First-principles data

1. MnCoCuGe2 [Pmma]: r²SCAN magnetic moment per atom 0.0 μB per atom